{"formula": "intermetallic LaRuGa", "sg": "#62", "xc": "r²SCAN", "formation enthalpy [eV atom⁻¹]": -0.56}
{"formula": "Hf3RhGe3 (hafnium rhodium germanide)", "sg": "#12", "xc": "r²SCAN", "volume per atom [Å³/atom]": 17.5}
{"formula": "Cu6OF11", "sg": "#1", "xc": "r²SCAN", "average QTAIM atomic volume of Cu [Å^3]": 8.9, "average QTAIM atomic volume of O [Å^3]": 12.8, "average QTAIM atomic volume of F [Å^3]": 12.3}
{"formula": "intermetallic MnPt15In4", "sg": "#123", "xc": "r²SCAN", "magnetization M [μB per atom]": 0.23}
{"formula": "BaSr5O6 (barium strontium oxide)", "sg": "#12", "xc": "r²SCAN", "electron mass 35° off the ab-plane normal [m₀]": 0.50, "effective electron mass in the b direction [m₀]": 0.51, "electron mass 35° off the a-axis [m₀]": 0.57}
{"formula": "K2Pr4O2Cl9", "sg": "P21/m", "xc": "r2SCAN+rVV10", "effective electron mass in the b direction [m₀]": 1.9, "effective mass of electrons at an angle of 11° to [10−1] [m₀]": 6.5, "effective mass of electrons at an angle of 18° to [101] [m₀]": 14}
{"formula": "intermetallic ScPdZn", "sg": "#107", "xc": "r²SCAN", "absolute value of the nuclear quadrupole coupling constant of palladium [MHz]": 70.6, "highest nuclear quadrupole resonance frequency of palladium [MHz]": 21.2, "principal EFG component V_zz at the Zn site [×10²¹ V/m²]": -2.22, "quadrupole asymmetry parameter for zinc": 0.00, "absolute value of the nuclear quadrupole coupling constant of zinc [MHz]": 6.54, "highest nuclear quadrupole resonance frequency of zinc [MHz]": 1.96}
{"formula": "intermetallic AgZn", "sg": "#63", "xc": "r²SCAN", "ε′(633 nm)": -14, "ε″(633 nm)": 11}
{"formula": "NaVAsO7C", "sg": "#4", "xc": "r2SCAN+U", "absolute value of the nuclear quadrupole coupling constant of vanadium [MHz]": 8.73, "highest nuclear quadrupole resonance frequency of vanadium [MHz]": 1.86, "principal EFG component V_zz at the C site [×10²¹ V/m²]": 2.64, "quadrupole asymmetry parameter for carbon": 0.72, "principal EFG component V_zz at the As site [×10²¹ V/m²]": 6.70, "quadrupole asymmetry parameter for arsenic": 0.06}
{"formula": "Sc2Pt4AlSi (scandium platinum aluminum silicide)", "sg": "#38", "xc": "r²SCAN", "rigidity modulus [GPa]": 67.7, "E [GPa]": 180, "Poisson coefficient": 0.33, "volumetric mass density [g/cc]": 11.9, "B [GPa]": 174, "universal anisotropy": 1.6}
{"formula": "intermetallic CrMn2Zn", "sg": "#225", "xc": "r²SCAN", "Cr 3d orbital occupancy per atom": 5.1, "mean energy of the filled chromium 3d states measured from the Fermi level [eV]": -2.60, "Mn 3d orbital occupancy per atom": 5.7, "mean energy of the filled manganese 3d states measured from the Fermi level [eV]": -3.13, "Zn 3d orbital occupancy per atom": 9.9, "mean energy of the filled zinc 3d states measured from the Fermi level [eV]": -7.44}
{"formula": "Cs2PaSe3", "sg": "Cmcm", "xc": "HSE06", "computed smallest direct band-gap energy E_g,dir [eV]": 2.04}
{"formula": "HfZrN2 (hafnium zirconium nitride)", "sg": "#166", "xc": "r²SCAN", "imaginary dielectric function ε_2 (interband only) at 0.5 eV": 66, "imaginary dielectric function ε_2 (interband only) at 0.75 eV": 37, "imaginary dielectric function ε_2 (interband only) at 1 eV": 12, "imaginary dielectric function ε_2 (interband only) at 1.25 eV": 5.9, "imaginary dielectric function ε_2 (interband only) at 1.5 eV": 3.3, "imaginary dielectric function ε_2 (interband only) at 2 eV": 1.4}
{"formula": "Sc2OI3", "sg": "#12", "xc": "r2SCAN+rVV10", "effective electron mass at 4° to the c direction [m₀]": 1.2, "effective electron mass in the b direction [m₀]": 1.4, "electron effective mass m* along a direction tilted 4° from the reciprocal axis a* [m₀]": 4.0}
{"formula": "MgTaB4 (magnesium tantalum boride)", "sg": "#71", "xc": "r²SCAN", "elastic modulus c11 [GPa]": 616, "elastic modulus c12 [GPa]": 72.7, "elastic modulus c13 [GPa]": 86.3, "elastic modulus c22 [GPa]": 590, "elastic modulus c23 [GPa]": 98.0, "elastic modulus c33 [GPa]": 428}
{"formula": "intermetallic LaPdIn2", "sg": "#63", "xc": "r²SCAN", "hyperbolic bandwidth [eV]": 0.00, "average interband ε₂ between 800 and 2500 nm": 33}